[r2SCAN+rVV10] W (110), bare, reaction Hf(MeCp)2Me(OMe) → Hf(MeCp)2(OMe)* + Me* (Hf(MeCp)2Me(OMe) = methoxo(methyl)bis(methylcyclopentadienyl)hafnium) at a full inhibitor layer of ethanol (bound by EtOH → C2H5O* + ½ H2; 6.7 per nm²), less one molecule per cell,, 1.48 nm² cell (remark: an unconfirmed saddle; the reference layer relaxed to a lower form): Bader charge of the reacting W atom at the transition state = 0.34 e, Bader charge of the reacting Hf atom at the transition state = 2.06 e, Bader charge of the reacting C atom at the transition state = -0.44 e